{"formula": "LiAgGa2Se4", "sg": "I-42m", "case": "using the LiAgGa2S4 cell parameters", "xc": "r²SCAN", "average nearest-neighbor distance ⟨d_NN⟩ [angstrom]": 2.358, "⟨d⟩ from the Se site to its 4 NNs [angstrom]": 2.384}
{"formula": "LiK2BiBr6", "sg": "R-3", "case": "using the LiK2BiCl6 cell parameters", "xc": "GGA-PBEsol", "average nearest-neighbor distance ⟨d_NN⟩ [angstrom]": 2.654, "⟨d⟩ from the Br site to its 2 NNs [angstrom]": 2.649}
{"formula": "WTi3N4", "sg": "Cmm2", "case": "using the WMo3N4 cell parameters", "xc": "GGA-PBEsol", "average nearest-neighbor distance ⟨d_NN⟩ [angstrom]": 2.138, "⟨d⟩ from the Ti site to its 6 NNs [angstrom]": 2.174}
{"formula": "AgHg2GaSe4", "sg": "I-42m", "case": "using the AgCd2GaSe4 cell parameters", "xc": "r²SCAN", "average nearest-neighbor distance ⟨d_NN⟩ [angstrom]": 2.508, "⟨d⟩ from the Hg site to its 4 NNs [angstrom]": 2.667}
{"formula": "Rb2AgBiCl6", "sg": "Fm-3m", "case": "using the Cs2AgBiCl6 cell parameters", "xc": "r²SCAN", "average nearest-neighbor distance ⟨d_NN⟩ [angstrom]": 2.921, "⟨d⟩ from the Rb site to its 12 NNs [angstrom]": 3.820}
{"formula": "LaGa6Si", "sg": "P4/mmm", "case": "using the LaGa6Al cell parameters", "xc": "r²SCAN", "average nearest-neighbor distance ⟨d_NN⟩ [angstrom]": 2.654, "⟨d⟩ from the Si site to its 8 NNs [angstrom]": 2.666}
{"formula": "SrYAgSSe2", "sg": "Cmcm", "case": "on the lattice of BaYAgSSe2", "xc": "r²SCAN", "average nearest-neighbor distance ⟨d_NN⟩ [angstrom]": 2.723, "⟨d⟩ from the Sr site to its 11 NNs [angstrom]": 3.488}
{"formula": "TaB", "sg": "Cmcm", "case": "sheared by +4.5% between the [100] and [010] axes", "xc": "r²SCAN", "average nearest-neighbor distance ⟨d_NN⟩ [angstrom]": 2.133, "minimum distance from B to its nearest neighbors [angstrom]": 1.892, "maximum distance from B to its first-shell neighbors [angstrom]": 1.892}
{"formula": "Ag3AlB8", "sg": "P6/mmm", "case": "using the Mg3AlB8 cell parameters", "xc": "r²SCAN", "average nearest-neighbor distance ⟨d_NN⟩ [angstrom]": 1.995, "⟨d⟩ from the Ag site to its 12 NNs [angstrom]": 2.521}
{"formula": "LiMgH3", "sg": "R3c", "case": "sheared by +2.25% between the [11-20] and [1-100] axes", "xc": "r²SCAN", "average nearest-neighbor distance ⟨d_NN⟩ [angstrom]": 1.914, "minimum distance from Li to its nearest neighbors [angstrom]": 1.914, "maximum distance from Li to its first-shell neighbors [angstrom]": 2.088}
{"formula": "AlSc2In", "sg": "Pmmm", "case": "using the MgSc2In cell parameters", "xc": "r²SCAN", "average nearest-neighbor distance ⟨d_NN⟩ [angstrom]": 3.127, "⟨d⟩ from the Al site to its 12 NNs [angstrom]": 3.160}
{"formula": "CdGePSb", "sg": "I212121", "case": "on the lattice of CdGePAs", "xc": "r²SCAN", "average nearest-neighbor distance ⟨d_NN⟩ [angstrom]": 2.408, "⟨d⟩ from the Sb site to its 4 NNs [angstrom]": 2.607}
{"formula": "Ga3Al2Bi3Sb2", "sg": "C2", "case": "+2.4% biaxial strain parallel to (001), zero out-of-plane strain", "xc": "r²SCAN", "average nearest-neighbor distance ⟨d_NN⟩ [angstrom]": 2.732, "minimum distance from Ga to its nearest neighbors [angstrom]": 2.705, "maximum distance from Ga to its first-shell neighbors [angstrom]": 2.794}
{"formula": "SrInS2Cl", "sg": "C2/m", "case": "using the SrBiS2Cl cell parameters", "xc": "r²SCAN", "average nearest-neighbor distance ⟨d_NN⟩ [angstrom]": 2.678, "⟨d⟩ from the In site to its 5 NNs [angstrom]": 2.685}
{"formula": "In2AlGaSe4", "sg": "I-42m", "case": "on the lattice of In2AlGaTe4", "xc": "r²SCAN", "average nearest-neighbor distance ⟨d_NN⟩ [angstrom]": 2.694, "⟨d⟩ from the Se site to its 2 NNs [angstrom]": 2.471}
{"formula": "FeRhSi2", "sg": "P4/mmm", "case": "using the FeCoSi2 cell parameters", "xc": "r²SCAN", "average nearest-neighbor distance ⟨d_NN⟩ [angstrom]": 2.376, "⟨d⟩ from the Rh site to its 8 NNs [angstrom]": 2.376}